Compound & System & Method & Remark & Result \\
\hline
gaseous InMe(NMe2) & name: (dimethylamido)(methyl)indium & G0W0@ωB97X-D3(BJ)//ωB97X-D3(BJ) & not checked against measurements & electron binding energy of occupied level 13, numbered downward from the highest with degenerate levels taken together 19.4 eV; electron binding energy of occupied level 14, numbered downward from the highest with degenerate levels taken together 21.6 eV; electron binding energy of occupied level 15, numbered downward from the highest with degenerate levels taken together 22.4 eV; electron binding energy of occupied level 16, numbered downward from the highest with degenerate levels taken together 23.9 eV; electron binding energy of occupied level 17, numbered downward from the highest with degenerate levels taken together 26.9 eV \\
gaseous Y(NMe2)3 & name: tris(dimethylamido)yttrium & G0W0@ωB97X-D3(BJ)//ωB97X-D3(BJ) & not checked against measurements & electron binding energy of occupied level 13, numbered downward from the highest with degenerate levels taken together 26.5 eV; electron binding energy of occupied level 14, numbered downward from the highest with degenerate levels taken together 31.2 eV \\
gaseous CrO2Me2 & name: dimethyldioxochromium & G0W0@ωB97X-D3(BJ)//ωB97X-D3(BJ) & not checked against measurements & electron binding energy of occupied level 13, numbered downward from the highest with degenerate levels taken together 28.4 eV \\
gaseous WF5(OSiMe3) & name: pentafluoro(trimethylsiloxo)tungsten & G0W0@ωB97X-D3(BJ)//ωB97X-D3(BJ) & not checked against measurements & electron binding energy of occupied level 13, numbered downward from the highest with degenerate levels taken together 15.8 eV; electron binding energy of occupied level 14, numbered downward from the highest with degenerate levels taken together 16.3 eV; electron binding energy of occupied level 15, numbered downward from the highest with degenerate levels taken together 17.4 eV; electron binding energy of occupied level 16, numbered downward from the highest with degenerate levels taken together 17.7 eV; electron binding energy of occupied level 17, numbered downward from the highest with degenerate levels taken together 18.3 eV; electron binding energy of occupied level 18, numbered downward from the highest with degenerate levels taken together 19.0 eV \\
gaseous WCl3Br2 & name: dibromotrichlorotungsten & G0W0@ωB97X-D3(BJ)//ωB97X-D3(BJ) & not checked against measurements & electron binding energy of occupied level 13, numbered downward from the highest with degenerate levels taken together 13.9 eV; electron binding energy of occupied level 14, numbered downward from the highest with degenerate levels taken together 14.1 eV; electron binding energy of occupied level 15, numbered downward from the highest with degenerate levels taken together 14.5 eV; electron binding energy of occupied level 16, numbered downward from the highest with degenerate levels taken together 15.1 eV; electron binding energy of occupied level 17, numbered downward from the highest with degenerate levels taken together 24.5 eV; electron binding energy of occupied level 18, numbered downward from the highest with degenerate levels taken together 24.5 eV \\
gaseous Si(OH)(OMe)3 & name: hydroxytrimethoxysilane & G0W0@ωB97X-D3(BJ)//ωB97X-D3(BJ) & - & electron binding energy of occupied level 13, numbered downward from the highest with degenerate levels taken together 17.4 eV; electron binding energy of occupied level 14, numbered downward from the highest with degenerate levels taken together 18.8 eV \\
gaseous RuBr(CO)2 & name: bromodicarbonylruthenium & G0W0@ωB97X-D3(BJ)//ωB97X-D3(BJ) & not checked against measurements & electron binding energy of occupied level 13, numbered downward from the highest with degenerate levels taken together 16.5 eV; electron binding energy of occupied level 14, numbered downward from the highest with degenerate levels taken together 17.0 eV; electron binding energy of occupied level 15, numbered downward from the highest with degenerate levels taken together 19.6 eV; electron binding energy of occupied level 16, numbered downward from the highest with degenerate levels taken together 23.0 eV; electron binding energy of occupied level 17, numbered downward from the highest with degenerate levels taken together 35.4 eV \\
gaseous Se(NH2)(OiPr) & name: amido(isopropoxo)selenium & G0W0@ωB97X-D3(BJ)//ωB97X-D3(BJ) & - & electron binding energy of occupied level 13, numbered downward from the highest with degenerate levels taken together 17.3 eV; electron binding energy of occupied level 14, numbered downward from the highest with degenerate levels taken together 19.2 eV \\
gaseous Mo(OMe)3 & name: trimethoxomolybdenum & G0W0@ωB97X-D3(BJ)//ωB97X-D3(BJ) & not checked against measurements & electron binding energy of occupied level 13, numbered downward from the highest with degenerate levels taken together 30.1 eV \\
gaseous GaMe(OEt) & name: ethoxo(methyl)gallium & G0W0@ωB97X-D3(BJ)//ωB97X-D3(BJ) & not checked against measurements & electron binding energy of occupied level 13, numbered downward from the highest with degenerate levels taken together 22.1 eV; electron binding energy of occupied level 14, numbered downward from the highest with degenerate levels taken together 23.6 eV; electron binding energy of occupied level 15, numbered downward from the highest with degenerate levels taken together 26.0 eV; electron binding energy of occupied level 16, numbered downward from the highest with degenerate levels taken together 29.9 eV \\
gaseous (CH2SiCl2)2 & name: 1,1,3,3-tetrachloro-1,3-disilacyclobutane & G0W0@ωB97X-D3(BJ)//ωB97X-D3(BJ) & - & electron binding energy of occupied level 13, numbered downward from the highest with degenerate levels taken together 15.8 eV; electron binding energy of occupied level 14, numbered downward from the highest with degenerate levels taken together 17.3 eV; electron binding energy of occupied level 15, numbered downward from the highest with degenerate levels taken together 17.3 eV \\
gaseous Ta(CF3)F4 & name: tetrafluoro(trifluoromethyl)tantalum & G0W0@ωB97X-D3(BJ)//ωB97X-D3(BJ) & not checked against measurements & electron binding energy of occupied level 13, numbered downward from the highest with degenerate levels taken together 36.5 eV; electron binding energy of occupied level 14, numbered downward from the highest with degenerate levels taken together 37.5 eV; electron binding energy of occupied level 15, numbered downward from the highest with degenerate levels taken together 38.7 eV \\
gaseous LaCp2H & name: bis(cyclopentadienyl)hydridolanthanum & G0W0@ωB97X-D3(BJ)//ωB97X-D3(BJ) & not checked against measurements & electron binding energy of occupied level 13, numbered downward from the highest with degenerate levels taken together 26.8 eV; electron binding energy of occupied level 14, numbered downward from the highest with degenerate levels taken together 27.3 eV \\
gaseous Ti(vinyl)(OMe)3 & name: trimethoxo(vinyl)titanium & G0W0@ωB97X-D3(BJ)//ωB97X-D3(BJ) & not checked against measurements & electron binding energy of occupied level 13, numbered downward from the highest with degenerate levels taken together 21.9 eV; electron binding energy of occupied level 14, numbered downward from the highest with degenerate levels taken together 23.3 eV; electron binding energy of occupied level 15, numbered downward from the highest with degenerate levels taken together 30.1 eV \\
gaseous Ni(MeCp)2 & name: bis(methylcyclopentadienyl)nickel & G0W0@ωB97X-D3(BJ)//ωB97X-D3(BJ) & not checked against measurements & electron binding energy of occupied level 13, numbered downward from the highest with degenerate levels taken together 12.3 eV; electron binding energy of occupied level 14, numbered downward from the highest with degenerate levels taken together 12.5 eV; electron binding energy of occupied level 15, numbered downward from the highest with degenerate levels taken together 12.6 eV; electron binding energy of occupied level 16, numbered downward from the highest with degenerate levels taken together 12.6 eV; electron binding energy of occupied level 17, numbered downward from the highest with degenerate levels taken together 13.3 eV; electron binding energy of occupied level 18, numbered downward from the highest with degenerate levels taken together 13.4 eV \\
gaseous GaBr2 & name: gallium dibromide & G0W0@ωB97X-D3(BJ)//ωB97X-D3(BJ) & not checked against measurements & electron binding energy of occupied level 13, numbered downward from the highest with degenerate levels taken together 27.7 eV \\